First-principles data

Q: What does r2SCAN ΔSCF on r2SCAN+rVV10 geometries give for a surface O atom (bonded to 3 Al, and to S of the adsorbate; level with the adsorbate-free surface's top heavy atom) beside intact adsorbed SF4 on bare α-Al2O3(0001) (coverage 0.73 per nm²) (remark: its lab check passed, but had no case like this; partly dissociated, with a bond stretched by over 18%; at best metastable, as a reacted form is lower)?
A: The core-level O 1s binding energy (from the vacuum level of the adsorbate-free surface, calibrated to one measured line) is 536.51 eV, the core-level O 1s binding-energy shift (relative to the substrate's own line) is 1.17 eV, the initial-state part of the O 1s shift (relative to the substrate's own line) is 1.45 eV and the final-state (screening) part of the O 1s shift (relative to the substrate's own line) is -0.28 eV.

Task: estimate the HSE06 ΔSCF on r2SCAN+rVV10 geometries result for an O atom (bonded to Ru, and to Si of the surface; one of 2 alike) of intact adsorbed RuO4 on Si(110), with one H on each top Si atom (coverage 0.80 per nm²) (remark: its lab check passed, but had no case like this; at best metastable, as a reacted form is lower; a bond of the surface opens; less sure, as electrons probably drifted into a level that the hole pulls down).
Answer: core-level O 1s binding energy (from the vacuum level of the adsorbate-free surface, calibrated to one measured line) 535.82 eV

Task: estimate the PBEsol ΔSCF on r2SCAN+rVV10 geometries result for an O atom (in OH; bonded to H, and to 3 Ti of the surface) of the adsorbed product of the step H2O → OH* + H* (H2O dissociates at a bond to H) on bare Ti(0001) (coverage 0.84 per nm²) (remark: its lab check passed, but had no case like this; the product may have lower forms).
Answer: core-level O 1s binding energy (from the Fermi level, calibrated to one measured line) 532.84 eV

Q: What does PBEsol ΔSCF on r2SCAN+rVV10 geometries give for a surface O atom (bonded to H and 2 La, and to Zr of the adsorbate; donating an H bond to O; level with the adsorbate-free surface's top heavy atom; one of 2 alike) beside the adsorbed product of the step O-H* + ZrCl4 → O-ZrCl3* + HCl on hexagonal La₂O₃(0001) hydroxylated to 10.0 OH groups/nm² (at a coverage of 0.83/nm²) (remark: its lab check passed, but had no case like this; one of several forms of this termination; the surface is metastable, as it has a lower form; the product may have lower forms; a little less sure, as it converged slowly)?
A: The core-level O 1s binding energy (from the vacuum level of the adsorbate-free surface, calibrated to one measured line) is 534.65 eV.